Within rigid-ion Morse (force field), BaMg2Si2O7 (C2/c, #15) (ε_biax = +3% in the (001) plane) (remark: without LO-TO splitting) is found to have a highest-frequency Γ mode without LO–TO splitting of 940 cm^-1.